crystal	space group	system	method	result
GaMg3Ca2	R-3m, #166	-	r²SCAN	density of states within about 0.4 eV of the Fermi level 0.565 states/eV per atom
Ti5NbC6	P-3m1, #164	uniaxial strain ε = -1.5% along [0001]	HSE	density of states within about 0.4 eV of the Fermi level 0.158 states/eV per atom; energy relative to the unstrained cell 3.776 meV/atom; uniaxial stress, positive in tension -7.803 GPa
In3Ni3Rh3ScY2	Imm2, #44	under biaxial strain of +1% in the (010) plane, other dimensions fixed	GGA-PBEsol	density of states within about 0.4 eV of the Fermi level 0.669 states/eV per atom; energy relative to the unstrained cell 3.072 meV/atom; mean in-plane stress, positive in tension 2.862 GPa
Y6Sb3Te2Se	C2/m, #12	-	HSE	density of states within about 0.4 eV of the Fermi level 0.332 states/eV per atom; energy of mixing from Y2SbTe and Y2SbSe in the P4/mmm structure -3.415 meV/atom
Pt4La4SbAs3	Imm2, #44	-	HSE	density of states within about 0.4 eV of the Fermi level 0.279 states/eV per atom
Co6TiZr2Sc3	Cmmm, #65	-2.4% biaxial strain parallel to (001)	GGA-PBEsol	density of states within about 0.4 eV of the Fermi level 0.811 states/eV per atom; spin polarisation near the Fermi level 5.22 %; largest spin moment on one atom 0.424 μB; energy relative to the unstrained cell 10.22 meV/atom; mean in-plane stress, positive in tension -4.180 GPa
Zr3C	C2/m	-	vdW-DF3-opt2	density of states within about 0.4 eV of the Fermi level 0.878 states/eV per atom
CuPt3Ca2	R-3m, #166	-	GGA-PBEsol	density of states within about 0.4 eV of the Fermi level 0.502 states/eV per atom